First-principles data

rev-vdW-DF2 predicts that Si-terminated TaSi2(10-12) with one Ta atom 3.3 Å below the surface replaced by O (O moves off-site on relaxation) (remark: this method missed its lab check on pure metals) has a substitution energy of O for Ta (O referenced to gas-phase H2O minus H2, Ta to solid Ta) of 3.33 eV and an impurity segregation energy, E(this site) − E(same site type 4.2 Å deep) of -0.50 eV. rev-vdW-DF2 predicts that Cl in place of one Ru atom 4.2 Å below the Ru/Si-terminated CsCl-type RuSi(110) surface (remark: this method missed its lab check on pure metals) has an energy to replace one ruthenium atom with chlorine, referred to gaseous HCl less half a molecule of H2 and to solid ruthenium of 5.94 eV. r2SCAN+rVV10 on rescaled rev-vdW-DF2 geometries gives copper replacing one host atom in the outermost plane of the ruthenium (0001) surface (remark: the same calculation in rev-vdW-DF2 missed its lab check on pure metals) a substitutional formation energy E_form (Cu supplied by solid copper, Ru removed to solid ruthenium) of 0.04 eV and an impurity segregation energy, E(this site) − E(same site type 4.2 Å deep) of -0.79 eV. RPBE on rescaled rev-vdW-DF2 geometries gives the Ti_Ru defect 2.1 Å beneath the Al/Ru-terminated (110) surface of RuAl (remark: the same calculation in rev-vdW-DF2 missed its lab check on pure metals) a substitutional formation energy E_form (Ti supplied by solid titanium, Ru removed to solid ruthenium) of -0.94 eV and an impurity segregation energy, E(this site) − E(same site type 4.2 Å deep) of -0.88 eV. rev-vdW-DF2 predicts that Ag in place of one Mo atom 4.1 Å below the Si-terminated Mo3Si(110) surface (remark: this method missed its lab check on pure metals) has a substitutional formation energy E_form (Ag supplied by solid silver, Mo removed to solid molybdenum) of 2.73 eV. rev-vdW-DF2 gives Ag in place of one Si atom 3.1 Å below the Ni-terminated δ-Ni2Si(100) surface (axes b < a < c) (remark: this method missed its lab check on pure metals; the clean slab may be magnetic) a substitutional formation energy E_form (Ag supplied by solid silver, Si removed to solid silicon) of 2.85 eV. rev-vdW-DF2 gives chlorine replacing one host atom in the outermost plane of the molybdenum (110) surface (Cl moves off-site on relaxation) (remark: this method missed its lab check on pure metals) an energy to replace one molybdenum atom with chlorine, referred to gaseous HCl less half a molecule of H2 and to solid molybdenum of -1.00 eV and an impurity segregation energy, E(this site) − E(same site type 4.4 Å deep) of -4.48 eV. RPBE on r2SCAN geometries gives substitutional Ag on the Mo site in amorphous MoN (averaged over the different sites) (remark: not checked against measurements; a learned potential made the glass) a substitution energy relative to bulk Ag and bulk Mo of 2.71 eV.